Relaxed structures from a DFT study of a neutral S atom on P's site in clean GaP(110)

They can include metastable forms and reference structures, such as a clean host or a free molecule. Learned potentials proposed many of the starting structures, and made any amorphous part.

A slab (Ga54H12P53S, net moment 1 μB), relaxed in r2SCAN+rVV10 with the first 24 atoms held:
120
Lattice="11.5332 0 0 0 10.8736 0 0 0 30" pbc="T T F"
H 1.922 3.625 6
H 5.767 3.625 6
H 9.611 3.625 6
H 1.922 9.062 6
H 5.767 9.062 6
H 9.611 9.062 6
H 0 0.534 6.114
H 3.844 0.534 6.114
H 7.689 0.534 6.114
H 0 5.97 6.114
H 3.844 5.97 6.114
H 7.689 5.97 6.114
P 0 1.359 7.282
P 3.844 1.359 7.282
P 7.689 1.359 7.282
Ga 1.922 2.718 7.282
Ga 5.767 2.718 7.282
Ga 9.611 2.718 7.282
P 0 6.796 7.282
P 3.844 6.796 7.282
P 7.689 6.796 7.282
Ga 1.922 8.155 7.282
Ga 5.767 8.155 7.282
Ga 9.611 8.155 7.282
P 1.922 4.008 9.222
P 5.767 4.008 9.222
P 9.611 4.008 9.223
Ga 0 5.367 9.168
Ga 3.844 5.367 9.168
Ga 7.689 5.367 9.168
P 1.922 9.445 9.223
P 5.767 9.444 9.223
P 9.611 9.445 9.223
Ga 0 10.804 9.168
Ga 3.844 10.803 9.167
Ga 7.689 10.804 9.168
P 0 1.287 11.103
P 3.845 1.287 11.1
P 7.689 1.286 11.103
Ga 1.922 2.646 11.131
Ga 5.767 2.646 11.13
Ga 9.611 2.646 11.134
P 0 6.723 11.102
P 3.844 6.723 11.103
P 7.689 6.723 11.102
Ga 1.922 8.082 11.132
Ga 5.767 8.083 11.133
Ga 9.611 8.083 11.132
P 1.922 4.007 13.045
P 5.767 4.006 13.043
P 9.611 4.006 13.049
Ga -0.001 5.365 13.032
Ga 3.845 5.366 13.032
Ga 7.689 5.366 13.032
P 1.922 9.444 13.046
P 5.767 9.444 13.048
P 9.611 9.444 13.046
Ga 0 10.803 13.033
Ga 3.845 10.802 13.028
Ga 7.689 10.803 13.034
P 0 1.287 14.963
P 3.845 1.287 14.954
P 7.689 1.285 14.964
Ga 1.922 2.645 14.96
Ga 5.768 2.648 14.961
Ga 9.609 2.646 14.968
P -0.001 6.723 14.959
P 3.845 6.724 14.961
P 7.69 6.723 14.961
Ga 1.922 8.081 14.961
Ga 5.768 8.081 14.965
Ga 9.611 8.083 14.962
P 1.923 4.016 16.871
P 5.767 4.008 16.875
P 9.609 4.011 16.883
Ga 3.852 5.371 16.893
Ga 7.684 5.372 16.894
Ga 11.529 5.369 16.89
P 1.921 9.443 16.879
P 5.769 9.446 16.883
P 9.611 9.444 16.88
Ga 3.845 10.801 16.879
Ga 7.69 10.808 16.9
Ga 11.532 10.805 16.894
P 3.848 1.295 18.798
P 7.689 1.281 18.83
P 11.53 1.275 18.831
Ga 1.915 2.645 18.772
Ga 9.608 2.648 18.797
Ga 5.78 2.658 18.803
P 3.848 6.712 18.832
P 7.689 6.711 18.833
P 11.529 6.704 18.829
Ga 1.92 8.068 18.783
Ga 5.77 8.085 18.797
Ga 9.61 8.081 18.791
P 1.937 4.037 20.699
P 5.772 3.983 20.734
P 9.606 4.003 20.743
P 1.916 9.448 20.719
P 5.782 9.473 20.74
P 9.591 9.463 20.718
Ga 3.845 10.785 20.703
Ga 7.685 0.004 20.838
Ga 3.892 5.379 20.811
Ga 7.67 5.367 20.807
Ga 11.522 5.375 20.812
Ga 11.523 10.803 20.802
Ga 1.818 2.288 22.183
Ga 1.929 7.693 22.239
Ga 9.608 7.711 22.234
Ga 9.585 2.251 22.281
Ga 5.77 7.708 22.252
S 3.807 1.241 22.619
Ga 5.862 2.642 22.698
P 7.684 1.123 22.9
P 11.528 1.106 22.873
P 3.85 6.572 22.861
P 7.691 6.574 22.853
P 11.532 6.579 22.853

A slab (Ga54H12P53S, net moment 1 μB), relaxed in r2SCAN+rVV10 with the first 24 atoms held:
120
Lattice="11.5332 0 0 0 10.8736 0 0 0 30" pbc="T T F"
H 1.922 3.625 6
H 5.767 3.625 6
H 9.611 3.625 6
H 1.922 9.062 6
H 5.767 9.062 6
H 9.611 9.062 6
H 0 0.534 6.114
H 3.844 0.534 6.114
H 7.689 0.534 6.114
H 0 5.97 6.114
H 3.844 5.97 6.114
H 7.689 5.97 6.114
P 0 1.359 7.282
P 3.844 1.359 7.282
P 7.689 1.359 7.282
Ga 1.922 2.718 7.282
Ga 5.767 2.718 7.282
Ga 9.611 2.718 7.282
P 0 6.796 7.282
P 3.844 6.796 7.282
P 7.689 6.796 7.282
Ga 1.922 8.155 7.282
Ga 5.767 8.155 7.282
Ga 9.611 8.155 7.282
P 1.922 4.008 9.223
P 5.767 4.008 9.222
P 9.611 4.008 9.223
Ga 0 5.367 9.168
Ga 3.844 5.367 9.167
Ga 7.689 5.367 9.167
P 1.922 9.445 9.223
P 5.767 9.445 9.223
P 9.611 9.445 9.223
Ga 0 10.804 9.168
Ga 3.844 10.804 9.168
Ga 7.689 10.804 9.168
P 0 1.286 11.103
P 3.844 1.286 11.103
P 7.689 1.286 11.103
Ga 1.922 2.646 11.132
Ga 5.767 2.645 11.13
Ga 9.611 2.646 11.132
P 0 6.723 11.103
P 3.844 6.723 11.101
P 7.689 6.723 11.101
Ga 1.922 8.083 11.133
Ga 5.767 8.083 11.132
Ga 9.611 8.083 11.133
P 1.921 4.006 13.047
P 5.767 4.007 13.042
P 9.612 4.006 13.047
Ga 0 5.368 13.034
Ga 3.843 5.365 13.029
Ga 7.69 5.365 13.029
P 1.922 9.444 13.047
P 5.767 9.444 13.047
P 9.611 9.444 13.047
Ga 0 10.803 13.033
Ga 3.844 10.802 13.033
Ga 7.689 10.802 13.033
P 0 1.281 14.965
P 3.843 1.284 14.962
P 7.69 1.285 14.962
Ga 1.92 2.643 14.963
Ga 5.767 2.641 14.954
Ga 9.613 2.643 14.963
P 0 6.726 14.962
P 3.844 6.725 14.955
P 7.689 6.725 14.955
Ga 1.923 8.086 14.966
Ga 5.767 8.084 14.964
Ga 9.611 8.086 14.966
P 1.919 4.007 16.878
P 5.767 4.016 16.863
P 9.614 4.007 16.878
Ga 0 5.371 16.892
Ga 3.839 5.367 16.879
Ga 7.694 5.367 16.879
P 1.926 9.444 16.887
P 9.607 9.444 16.887
P 5.767 9.451 16.879
Ga 0 10.803 16.902
Ga 3.845 10.812 16.902
Ga 7.688 10.812 16.902
Ga 5.767 2.61 18.732
P 0 1.265 18.838
P 3.839 1.28 18.845
P 7.694 1.28 18.845
Ga 1.914 2.643 18.788
Ga 9.62 2.643 18.788
P 0 6.706 18.829
P 3.854 6.713 18.809
P 7.679 6.713 18.809
Ga 1.919 8.081 18.801
Ga 5.767 8.103 18.799
Ga 9.614 8.081 18.801
P 1.925 3.996 20.731
S 5.767 3.996 20.664
P 9.608 3.996 20.73
P 1.939 9.464 20.724
P 5.767 9.48 20.73
P 9.594 9.464 20.724
Ga 0 5.374 20.81
Ga 3.82 5.395 20.777
Ga 7.714 5.395 20.777
Ga 0 10.804 20.828
Ga 3.858 10.864 20.861
Ga 7.676 10.864 20.861
Ga 1.921 7.698 22.223
Ga 5.767 7.71 22.221
Ga 9.612 7.698 22.223
Ga 1.932 2.249 22.286
Ga 9.601 2.249 22.286
Ga 5.767 2.562 22.764
P 3.859 6.545 22.827
P 7.675 6.545 22.827
P 0 1.131 22.865
P 3.85 1.162 22.876
P 7.683 1.162 22.877
P 0 6.575 22.856

A slab (Ga54H12P53S, net moment 1 μB), relaxed in r2SCAN+rVV10 with the first 24 atoms held:
120
Lattice="11.5332 0 0 0 10.8736 0 0 0 30" pbc="T T F"
H 1.922 3.625 6
H 5.767 3.625 6
H 9.611 3.625 6
H 1.922 9.062 6
H 5.767 9.062 6
H 9.611 9.062 6
H 0 0.534 6.114
H 3.844 0.534 6.114
H 7.689 0.534 6.114
H 0 5.97 6.114
H 3.844 5.97 6.114
H 7.689 5.97 6.114
P 0 1.359 7.282
P 3.844 1.359 7.282
P 7.689 1.359 7.282
Ga 1.922 2.718 7.282
Ga 5.767 2.718 7.282
Ga 9.611 2.718 7.282
P 0 6.796 7.282
P 3.844 6.796 7.282
P 7.689 6.796 7.282
Ga 1.922 8.155 7.282
Ga 5.767 8.155 7.282
Ga 9.611 8.155 7.282
P 1.922 4.008 9.222
P 5.767 4.008 9.222
P 9.611 4.008 9.222
Ga 0 5.367 9.168
Ga 3.844 5.367 9.168
Ga 7.689 5.367 9.168
P 1.922 9.445 9.223
P 5.767 9.445 9.223
P 9.611 9.445 9.222
Ga -0.001 10.804 9.168
Ga 3.844 10.804 9.169
Ga 7.689 10.804 9.168
P 3.844 1.287 11.105
P 7.69 1.286 11.103
P 11.532 1.286 11.103
Ga 1.921 2.646 11.131
Ga 5.768 2.646 11.131
Ga 9.611 2.649 11.133
P 0 6.723 11.102
P 3.844 6.723 11.102
P 7.688 6.723 11.102
Ga 1.922 8.082 11.131
Ga 5.766 8.082 11.131
Ga 9.611 8.082 11.131
P 1.922 4.008 13.043
P 5.767 4.008 13.043
P 9.611 4.011 13.046
Ga 0.001 5.37 13.035
Ga 3.844 5.367 13.033
Ga 7.688 5.37 13.035
P 1.921 9.443 13.046
P 5.768 9.443 13.046
P 9.611 9.437 13.047
Ga 3.844 10.797 13.031
Ga 7.692 10.8 13.031
Ga 11.53 10.8 13.031
P 3.844 1.299 14.958
P 7.693 1.283 14.958
P 11.529 1.283 14.958
Ga 1.911 2.644 14.954
Ga 5.778 2.644 14.954
Ga 9.611 2.649 14.961
P 0.004 6.722 14.966
P 3.844 6.723 14.962
P 7.684 6.722 14.966
Ga 1.925 8.085 14.964
Ga 5.764 8.085 14.964
Ga 9.611 8.078 14.967
Ga 3.844 10.769 16.836
P 1.93 4.004 16.866
P 5.758 4.004 16.866
P 9.611 4.004 16.875
Ga 3.844 5.376 16.899
Ga 7.692 5.368 16.901
Ga 11.53 5.368 16.901
P 1.914 9.447 16.889
P 5.774 9.447 16.889
P 9.611 9.439 16.88
Ga 7.698 10.807 16.891
Ga 11.524 10.807 16.891
P 7.691 1.25 18.838
P 11.531 1.25 18.838
S 3.844 1.272 18.816
Ga 9.611 2.641 18.794
Ga 1.854 2.679 18.794
Ga 5.835 2.678 18.794
P -0.001 6.702 18.832
P 3.844 6.702 18.834
P 7.69 6.702 18.832
Ga 1.922 8.059 18.795
Ga 5.767 8.059 18.795
Ga 9.611 8.07 18.799
P 1.932 4.001 20.723
P 5.757 4.001 20.723
P 9.611 4 20.717
P 1.906 9.44 20.71
P 5.782 9.439 20.71
P 9.611 9.437 20.722
Ga 3.844 5.392 20.828
Ga 7.692 5.378 20.82
Ga 11.53 5.379 20.82
Ga 7.699 10.822 20.849
Ga 11.523 10.822 20.849
Ga 3.844 10.736 20.938
Ga 1.901 2.225 22.211
Ga 5.788 2.225 22.211
Ga 9.611 2.238 22.225
Ga 1.921 7.66 22.214
Ga 5.767 7.66 22.214
Ga 9.611 7.659 22.214
P 7.695 1.132 22.887
P 11.526 1.132 22.887
P 3.844 1.16 22.862
P 0.002 6.56 22.863
P 3.844 6.569 22.871
P 7.687 6.56 22.863

A slab (Ga54H12P53S, net moment 1 μB), relaxed in r2SCAN+rVV10 with the first 24 atoms held:
120
Lattice="11.5332 0 0 0 10.8736 0 0 0 30" pbc="T T F"
H 1.922 3.625 6
H 5.767 3.625 6
H 9.611 3.625 6
H 1.922 9.062 6
H 5.767 9.062 6
H 9.611 9.062 6
H 0 0.534 6.114
H 3.844 0.534 6.114
H 7.689 0.534 6.114
H 0 5.97 6.114
H 3.844 5.97 6.114
H 7.689 5.97 6.114
P 0 1.359 7.282
P 3.844 1.359 7.282
P 7.689 1.359 7.282
Ga 1.922 2.718 7.282
Ga 5.767 2.718 7.282
Ga 9.611 2.718 7.282
P 0 6.796 7.282
P 3.844 6.796 7.282
P 7.689 6.796 7.282
Ga 1.922 8.155 7.282
Ga 5.767 8.155 7.282
Ga 9.611 8.155 7.282
P 1.922 4.007 9.223
P 5.766 4.008 9.22
P 9.611 4.008 9.223
Ga 0 5.367 9.168
Ga 3.844 5.367 9.167
Ga 7.689 5.367 9.168
P 1.922 9.445 9.223
P 5.767 9.445 9.223
P 9.611 9.444 9.223
Ga -0.001 10.804 9.168
Ga 3.844 10.803 9.169
Ga 7.689 10.804 9.168
P 3.844 1.287 11.105
P 7.69 1.286 11.103
P 11.532 1.287 11.103
Ga 1.921 2.646 11.132
Ga 5.768 2.646 11.128
Ga 9.61 2.649 11.134
P 0 6.723 11.102
P 3.844 6.723 11.102
P 7.689 6.723 11.102
Ga 1.922 8.082 11.132
Ga 5.766 8.082 11.133
Ga 9.611 8.082 11.132
P 1.922 4.008 13.046
P 5.767 4.007 13.038
P 9.61 4.01 13.049
Ga 0 5.369 13.035
Ga 3.845 5.367 13.033
Ga 7.687 5.37 13.034
P 1.92 9.444 13.046
P 5.768 9.443 13.048
P 9.612 9.438 13.047
Ga 3.844 10.797 13.032
Ga 7.692 10.8 13.032
Ga 11.53 10.802 13.031
P 3.845 1.297 14.959
P 7.692 1.281 14.96
P 11.529 1.283 14.96
Ga 1.913 2.643 14.958
Ga 5.778 2.646 14.951
Ga 9.609 2.648 14.965
P 0.004 6.722 14.966
P 3.844 6.724 14.961
P 7.685 6.723 14.966
Ga 1.925 8.086 14.964
Ga 5.764 8.086 14.968
Ga 9.611 8.08 14.968
Ga 3.844 10.775 16.846
P 1.933 4.005 16.87
P 5.759 4.003 16.86
P 9.608 4.004 16.881
Ga 3.851 5.377 16.898
Ga 7.686 5.369 16.901
Ga 11.529 5.363 16.897
P 1.915 9.446 16.893
P 9.61 9.438 16.885
P 5.774 9.45 16.895
Ga 7.698 10.812 16.901
Ga 11.524 10.807 16.896
S 3.847 1.285 18.815
P 7.686 1.262 18.841
P 11.531 1.254 18.841
Ga 9.608 2.649 18.804
Ga 1.859 2.684 18.799
Ga 5.835 2.703 18.814
P -0.001 6.695 18.826
P 3.849 6.703 18.835
P 7.684 6.703 18.834
Ga 1.923 8.057 18.794
Ga 5.766 8.078 18.807
Ga 9.61 8.068 18.8
P 1.939 3.998 20.741
P 9.605 3.999 20.737
P 1.918 9.45 20.702
P 5.78 9.478 20.721
P 9.596 9.451 20.715
P 5.757 3.961 20.76
Ga 7.662 5.349 20.809
Ga 3.874 5.36 20.816
Ga 11.531 5.354 20.808
Ga 11.523 10.801 20.842
Ga 7.692 10.87 20.876
Ga 3.845 10.78 20.968
Ga 1.924 7.687 22.22
Ga 5.768 7.704 22.234
Ga 9.608 7.686 22.217
Ga 1.919 2.228 22.266
Ga 9.596 2.24 22.277
Ga 5.793 2.508 22.634
P 0.003 6.564 22.844
P 7.685 6.564 22.844
P 7.691 1.144 22.902
P 11.528 1.123 22.874
P 3.856 1.179 22.878
P 3.847 6.572 22.85

A slab (Ga54H12P53S, net moment 1 μB), relaxed in r2SCAN+rVV10 with the first 24 atoms held:
120
Lattice="11.5332 0 0 0 10.8736 0 0 0 30" pbc="T T F"
H 1.922 3.625 6
H 5.767 3.625 6
H 9.611 3.625 6
H 1.922 9.062 6
H 5.767 9.062 6
H 9.611 9.062 6
H 0 0.534 6.114
H 3.844 0.534 6.114
H 7.689 0.534 6.114
H 0 5.97 6.114
H 3.844 5.97 6.114
H 7.689 5.97 6.114
P 0 1.359 7.282
P 3.844 1.359 7.282
P 7.689 1.359 7.282
Ga 1.922 2.718 7.282
Ga 5.767 2.718 7.282
Ga 9.611 2.718 7.282
P 0 6.796 7.282
P 3.844 6.796 7.282
P 7.689 6.796 7.282
Ga 1.922 8.155 7.282
Ga 5.767 8.155 7.282
Ga 9.611 8.155 7.282
P 1.921 4.008 9.222
P 5.767 4.008 9.224
P 9.612 4.008 9.222
Ga 0 5.369 9.169
Ga 3.843 5.367 9.167
Ga 7.69 5.367 9.167
P 1.923 9.445 9.222
P 5.767 9.444 9.223
P 9.611 9.445 9.222
Ga 0 10.803 9.167
Ga 3.845 10.803 9.168
Ga 7.689 10.803 9.168
P 0 1.281 11.103
P 3.844 1.286 11.104
P 7.69 1.286 11.104
Ga 1.92 2.644 11.129
Ga 5.767 2.641 11.131
Ga 9.613 2.644 11.129
P 0 6.726 11.103
P 3.844 6.724 11.101
P 7.689 6.724 11.101
Ga 1.923 8.086 11.134
Ga 5.767 8.084 11.133
Ga 9.611 8.086 11.134
P 1.918 4.003 13.042
P 5.767 4.016 13.045
P 9.615 4.003 13.042
Ga 0 5.368 13.032
Ga 3.834 5.363 13.026
Ga 7.699 5.363 13.026
P 5.767 9.443 13.047
Ga 0 10.8 13.037
Ga 3.847 10.805 13.036
Ga 7.686 10.805 13.036
P 1.926 9.442 13.051
P 9.608 9.442 13.051
Ga 5.767 2.604 14.908
P 3.852 6.72 14.95
P 7.681 6.72 14.95
P 0 1.277 14.964
P 3.837 1.284 14.976
P 7.697 1.284 14.976
Ga 1.914 2.644 14.958
Ga 9.62 2.644 14.958
P 0 6.717 14.961
Ga 1.918 8.081 14.971
Ga 5.767 8.09 14.969
Ga 9.616 8.081 14.971
P 1.921 3.989 16.879
S 5.767 4.011 16.862
P 9.613 3.989 16.879
Ga 0 5.374 16.903
Ga 3.777 5.416 16.897
Ga 7.757 5.416 16.897
P 1.922 9.435 16.882
P 5.767 9.438 16.883
P 9.612 9.435 16.882
Ga 0 10.799 16.906
Ga 3.843 10.792 16.909
Ga 7.691 10.792 16.909
P 0 1.257 18.836
P 3.831 1.261 18.831
P 7.702 1.261 18.831
Ga 1.913 2.63 18.809
Ga 9.62 2.63 18.809
P 0 6.692 18.838
P 3.855 6.693 18.844
P 7.678 6.693 18.844
Ga 1.92 8.06 18.797
Ga 5.767 8.076 18.805
Ga 9.614 8.06 18.797
Ga 5.767 2.565 18.883
P 1.919 3.995 20.726
P 5.767 4.005 20.714
P 9.614 3.995 20.726
P 1.928 9.433 20.713
P 5.767 9.446 20.722
P 9.605 9.433 20.713
Ga 0 5.366 20.834
Ga 3.838 5.363 20.837
Ga 7.695 5.363 20.837
Ga 0 10.798 20.826
Ga 3.844 10.819 20.845
Ga 7.689 10.819 20.845
Ga 1.92 2.222 22.23
Ga 5.767 2.223 22.215
Ga 9.614 2.222 22.23
Ga 1.921 7.664 22.216
Ga 5.767 7.666 22.214
Ga 9.612 7.664 22.216
P 0 1.111 22.866
P 3.844 1.133 22.878
P 7.689 1.133 22.878
P 0 6.561 22.871
P 3.845 6.562 22.866
P 7.689 6.561 22.865

A slab (Ga54H12P53S, net moment 1 μB), relaxed in r2SCAN+rVV10 with the first 24 atoms held:
120
Lattice="11.5332 0 0 0 10.8736 0 0 0 30" pbc="T T F"
H 1.922 3.625 6
H 5.767 3.625 6
H 9.611 3.625 6
H 1.922 9.062 6
H 5.767 9.062 6
H 9.611 9.062 6
H 0 0.534 6.114
H 3.844 0.534 6.114
H 7.689 0.534 6.114
H 0 5.97 6.114
H 3.844 5.97 6.114
H 7.689 5.97 6.114
P 0 1.359 7.282
P 3.844 1.359 7.282
P 7.689 1.359 7.282
Ga 1.922 2.718 7.282
Ga 5.767 2.718 7.282
Ga 9.611 2.718 7.282
P 0 6.796 7.282
P 3.844 6.796 7.282
P 7.689 6.796 7.282
Ga 1.922 8.155 7.282
Ga 5.767 8.155 7.282
Ga 9.611 8.155 7.282
P 1.919 4.005 9.221
P 5.767 4.021 9.225
P 9.615 4.005 9.221
Ga 0 5.37 9.169
Ga 3.833 5.366 9.164
Ga 7.7 5.366 9.164
P 1.925 9.442 9.225
P 5.767 9.443 9.223
P 9.608 9.442 9.225
Ga 0 10.802 9.169
Ga 3.846 10.803 9.168
Ga 7.687 10.803 9.168
P 0 1.277 11.104
P 3.835 1.283 11.115
P 7.699 1.283 11.114
Ga 1.913 2.645 11.13
Ga 5.767 2.599 11.078
Ga 9.621 2.645 11.13
P 0 6.717 11.103
P 3.852 6.719 11.095
P 7.681 6.719 11.095
Ga 1.917 8.083 11.141
Ga 5.767 8.091 11.14
Ga 9.616 8.083 11.141
S 5.767 3.998 13.043
Ga 0 5.372 13.046
Ga 3.771 5.413 13.043
Ga 7.762 5.413 13.043
P 1.921 9.433 13.05
P 9.612 9.433 13.05
Ga 0 10.797 13.046
Ga 3.843 10.787 13.045
Ga 7.691 10.787 13.045
P 1.919 3.983 13.05
P 9.615 3.983 13.05
P 5.767 9.436 13.051
P 0 1.272 14.966
P 3.831 1.275 14.957
P 7.702 1.275 14.956
Ga 1.912 2.638 14.991
Ga 9.621 2.638 14.99
P 0 6.709 14.969
P 3.854 6.71 14.976
P 7.679 6.71 14.976
Ga 1.918 8.07 14.974
Ga 5.767 8.081 14.978
Ga 9.615 8.07 14.974
Ga 5.767 2.574 15.053
P 1.918 3.995 16.889
P 5.766 4.012 16.877
P 9.616 3.995 16.889
Ga 0 5.362 16.92
Ga 3.832 5.356 16.923
Ga 7.701 5.356 16.923
P 1.925 9.43 16.877
P 5.767 9.434 16.882
P 9.608 9.43 16.877
Ga 0 10.79 16.911
Ga 3.845 10.793 16.916
Ga 7.688 10.793 16.916
P 0 1.251 18.836
P 3.843 1.256 18.835
P 7.69 1.256 18.835
Ga 1.919 2.616 18.81
Ga 5.767 2.613 18.799
Ga 9.614 2.616 18.809
P 0 6.699 18.84
P 3.844 6.696 18.839
P 7.689 6.696 18.839
Ga 1.923 8.059 18.805
Ga 5.767 8.056 18.804
Ga 9.611 8.059 18.805
P 1.921 3.996 20.718
P 5.767 3.997 20.705
P 9.613 3.997 20.717
P 1.923 9.433 20.718
P 5.766 9.431 20.717
P 9.611 9.433 20.718
Ga 0 5.369 20.836
Ga 3.843 5.365 20.833
Ga 7.69 5.365 20.833
Ga 0 10.801 20.834
Ga 3.845 10.8 20.833
Ga 7.688 10.8 20.833
Ga 1.921 2.224 22.22
Ga 5.766 2.224 22.212
Ga 9.611 2.225 22.219
Ga 1.923 7.66 22.22
Ga 5.767 7.659 22.22
Ga 9.61 7.66 22.22
P 0 1.122 22.869
P 3.846 1.123 22.866
P 7.687 1.124 22.865
P 0 6.561 22.87
P 3.845 6.557 22.867
P 7.688 6.557 22.867
